DFT results

Q: What does GGA-PBE give for a Cl_Te center in rock salt InTe (1 in 16)?
A: The lattice constant a is 6.298 Å, the mean distance from the doped site to its 6 nearest neighbours is 3.179 Å and the change in volume per atom is 0.509 %.

Task: estimate the PBE+D3(BJ) result for a P_Se center (site 3 of 5) in ordered WSe1.25S0.75 (space group No. 8) (1 in 10).
Answer: lattice constant a 25.37 Å, lattice constant b 3.236 Å, lattice constant c 5.595 Å, mean distance from the doped site to its 3 nearest neighbours 2.413 Å and change in volume per atom -1.522 %

Q: What does PBE+D3(BJ) give for Sn2GeS2Se4 (space group No. 8)?
A: The lattice constant a is 19.26 Å, the lattice constant b is 3.712 Å, the lattice constant c is 5.889 Å, the density is 5.443 g/cm³, the mean distance to the nearest neighbour is 2.585 Å and the β of the conventional cell is 90.49 °.

Task: estimate the GGA-PBE result for Al substituting for Sn (site 2 of 2) in Sn2GeSiO8 (space group Cmm2) (1 in 4).
Answer: lattice constant a 6.430 Å, lattice constant b 6.425 Å, lattice constant c 5.978 Å, mean distance from the doped site to its 6 nearest neighbours 1.953 Å and change in volume per atom -3.490 %

Task: estimate the GGA-PBEsol result for a Ti_Nb center in ordered LiTa0.5Nb0.5O3 (space group No. 146) (1 in 4).
Answer: lattice constant a 5.128 Å, lattice constant c 13.77 Å, mean distance from the doped site to its 6 nearest neighbours 1.970 Å and change in volume per atom -0.500 %

Q: What does GGA-PBEsol give for Co (space group Fm-3m)?
A: The lattice constant a is 3.466 Å, the density is 9.398 g/cm³, the mean distance to the nearest neighbour is 2.451 Å and the shortest distance between two atoms is 2.451 Å.
In the lab, it shows a = 3.548 Å (α, fcc, phase not stable at room temperature, measurement temperature unclear) and a density of 8.8 g/cm³ (fcc, 298 K).

Q: What does GGA-PBEsol give for Ta substituting for Sn (site 3 of 3) in SnSiGe2 (space group P3m1) (1 in 9)?
A: The lattice constant a is 4.098 Å, the lattice constant c is 20.37 Å, the mean distance from the doped site to its 4 nearest neighbours is 2.491 Å and the change in volume per atom is -0.690 %.

Q: What does r²SCAN give for Se substituting for P (next to 2 P) in HgP4 (space group P21/c) (1 in 24)?
A: The lattice constant a is 5.534 Å, the lattice constant b is 5.249 Å, the lattice constant c is 7.857 Å and the change in volume per atom is 0.556 %.

Q: What does r²SCAN give for a Cd_In center (next to 3 As and 1 Sb) in ordered In0.5Al0.5Sb0.5As0.5 (space group No. 156) (1 in 9)?
A: The lattice constant a is 4.289 Å, the lattice constant c is 21.58 Å, the mean distance from the doped site to its 4 nearest neighbours is 2.672 Å and the change in volume per atom is -0.840 %.

Q: What does r²SCAN give for Cu substituting for Cd (site 4 of 5) in MgCd5Te6 (space group P3m1) (1 in 15)?
A: The lattice constant a is 4.588 Å, the lattice constant c is 22.62 Å, the mean distance from the doped site to its 4 nearest neighbours is 2.603 Å and the change in volume per atom is -1.921 %.

Task: estimate the GGA-PBE result for a C_B center (site 2 of 4) in WCrB8 (space group No. 12) (4.17% C).
Answer: lattice constant a 7.444 Å, lattice constant b 2.930 Å, lattice constant c 7.423 Å, mean distance from the doped site to its 4 nearest neighbours 1.752 Å and change in volume per atom -0.506 %

Task: estimate the GGA-PBE result for HfSn3O8 (space group No. 10).
Answer: lattice constant a 4.846 Å, lattice constant b 3.233 Å and lattice constant c 9.688 Å

Task: estimate the GGA-PBE result for HfTiS4 (space group Pc).
Answer: lattice constant a 5.970 Å, lattice constant b 6.244 Å and lattice constant c 6.026 Å

Q: What does GGA-PBEsol give for a (10-10) thin film of ZrN (about 8 Å thick)?
A: The lattice constant a is 3.171 Å, the lattice constant b is 5.640 Å, the mean distance to the nearest neighbour is 2.228 Å and the height between the outermost atoms is 6.690 Å.

Q: What does PBE+D3(BJ) give for TiSnSe4 (space group No. 10)?
A: The lattice constant a is 5.798 Å, the lattice constant b is 3.643 Å, the lattice constant c is 6.599 Å, the density is 5.748 g/cm³, the mean distance to the nearest neighbour is 2.595 Å and the β of the conventional cell is 90.39 °.

Q: What does GGA-PBEsol give for an Al_Sn center in ordered Sn0.25Si0.75C (space group No. 156) (1 in 4)?
A: The lattice constant a is 3.163 Å, the lattice constant c is 10.53 Å, the mean distance from the doped site to its 4 nearest neighbours is 1.978 Å and the change in volume per atom is -2.274 %.

Task: estimate the GGA-PBEsol result for a Ga_Zn center (site 2 of 5) in HgZn5SeTe5 (space group No. 156) (1 in 15).
Answer: lattice constant a 4.300 Å, lattice constant c 21.18 Å, mean distance from the doped site to its 4 nearest neighbours 2.700 Å and change in volume per atom 0.973 %

Q: What does GGA-PBE give for a Cu_Mg center (site 2 of 2) in Mg4ZrN4 (space group No. 215) (1 in 16)?
A: The lattice constant a is 4.934 Å, the mean distance from the doped site to its 4 nearest neighbours is 2.163 Å and the change in volume per atom is -0.469 %.

Task: estimate the PBE+D3(BJ) result for Mn substituting for Li in LiInO2 (space group P4/nmm) (under +1.5% of biaxial strain in the (001) plane (on the ordered crystal's own axes), 12.5% Mn).
Answer: lattice constant a 3.374 Å, lattice constant c 8.423 Å, mean distance from the doped site to its 4 nearest neighbours 1.960 Å and change in volume per atom 1.668 %

Task: estimate the GGA-PBE result for LaYAl2O6 (space group No. 44).
Answer: lattice constant a 5.343 Å, lattice constant b 7.555 Å and lattice constant c 5.360 Å

Task: estimate the GGA-PBEsol result for Ca2SnPCl3 (space group No. 123).
Answer: lattice constant a 5.737 Å and lattice constant c 5.550 Å

Q: What does GGA-PBE give for a Cd_Bi center (site 2 of 2) in Bi2FeAlO6 (space group No. 146) (1 in 6)?
A: The lattice constant a is 5.477 Å, the lattice constant c is 13.50 Å, the mean distance from the doped site to its 6 nearest neighbours is 2.394 Å and the change in volume per atom is -4.693 %.

Task: estimate the GGA-PBEsol result for a Pb_Sb center in cuprostibite (Cu2Sb) (1 in 8).
Answer: lattice constant a 3.964 Å, lattice constant c 6.080 Å, mean distance from the doped site to its 9 nearest neighbours 2.809 Å and change in volume per atom 0.779 %

Q: What does GGA-PBEsol give for MgCd2ZnO4 (space group Pm)?
A: The lattice constant a is 5.275 Å, the lattice constant b is 3.409 Å, the lattice constant c is 6.130 Å and the β of the conventional cell is 90.04 °.

Task: estimate the GGA-PBE result for B2 CoFe (space group No. 221).
Answer: lattice constant a 2.845 Å, density 8.275 g/cm³, mean distance to the nearest neighbour 2.464 Å and mean distance from Fe to its 8 nearest neighbours 2.464 Å
Measurements on it find a = 2.86 Å (wairauite) and a density of 8.23 g/cm³ (wairauite, calculated from X-ray cell).

Task: estimate the GGA-PBEsol result for a Cd_Sc center (site 2 of 3) in Sc5AlN6 (space group No. 10) (1 in 10).
Answer: lattice constant a 5.444 Å, lattice constant b 3.126 Å, lattice constant c 7.688 Å, mean distance from the doped site to its 6 nearest neighbours 2.362 Å and change in volume per atom 1.421 %

Task: estimate the GGA-PBE result for a S_N center (site 2 of 2) in δ-MoN (space group No. 186) (1 in 16).
Answer: lattice constant a 5.797 Å, lattice constant c 5.727 Å, mean distance from the doped site to its 6 nearest neighbours 2.371 Å and change in volume per atom 2.750 %

Q: What does r²SCAN give for Ge substituting for Sb (next to 2 Al and 2 Ga) in GaAl4Sb5 (space group Cm) (1 in 15)?
A: The lattice constant a is 7.500 Å, the lattice constant b is 21.77 Å, the lattice constant c is 4.335 Å, the mean distance from the doped site to its 4 nearest neighbours is 2.477 Å and the change in volume per atom is -1.472 %.

Q: What does GGA-PBE give for Tl3ClBr2 (space group No. 187) (under -2.4% of biaxial strain in the (0001) plane (on the ordered crystal's own axes))?
A: The lattice constant a is 4.476 Å and the lattice constant c is 12.50 Å.

Task: estimate the PBE+D3(BJ) result for W2MoS6 (space group Cm).
Answer: lattice constant a 12.18 Å, lattice constant b 3.156 Å and lattice constant c 9.456 Å

Q: What does GGA-PBEsol give for Sb substituting for Se in rhombohedral AgBiSe2 (space group R-3m) (12.5% Sb)?
A: The lattice constant a is 4.147 Å, the lattice constant c is 19.42 Å, the mean distance from the doped site to its 6 nearest neighbours is 2.936 Å and the change in volume per atom is 1.408 %.

Task: estimate the GGA-PBE result for ZrTaC2 (space group No. 123) (under -1.6% of biaxial strain in the (001) plane).
Answer: lattice constant a 3.193 Å and lattice constant c 4.597 Å